First-principles data

InZrS₂ (indium zirconium sulfide) [P3̄m1, no. 164] | r2SCAN meta-GGA | unscreened Drude plasma energy 3.98 eV | lowest unscreened intraband plasma energy over electric-field directions 2.56 eV | lowest-energy plasmon 1.94 eV | width of the transparency window above the plasmon 0.00 eV | total solar absorptance of an opaque surface 57 % | VLT (10 nm film) 64 %
SrLaNi₂Sb₂ (strontium lanthanum nickel antimonide) [P3̄m1, no. 164] | r2SCAN meta-GGA | unscreened Drude plasma energy 3.04 eV | lowest unscreened intraband plasma energy over electric-field directions 0.40 eV | lowest-energy plasmon 12.67 eV | Q_LSP (−ε′/ε″) at 633 nm 0.03 | total solar absorptance of an opaque surface 55 % | VLT (10 nm film) 49 %
Mg₂Pd₈As (magnesium palladium arsenide) [P4/mmm, no. 123] | r2SCAN meta-GGA | unscreened Drude plasma energy 4.57 eV | lowest unscreened intraband plasma energy over electric-field directions 4.39 eV | Q_LSP (−ε′/ε″) at 633 nm 0.33 | total solar absorptance of an opaque surface 37 % | VLT (10 nm film) 24 % | hyperbolic bandwidth 0.00 eV
BaNi₆B₄ (barium nickel boride) [P3̄m1, no. 164] | r2SCAN meta-GGA | unscreened Drude plasma energy 3.17 eV | lowest unscreened intraband plasma energy over electric-field directions 3.01 eV | lowest-energy plasmon 9.82 eV | total solar absorptance of an opaque surface 48 % | VLT (10 nm film) 34 % | hyperbolic bandwidth 0.00 eV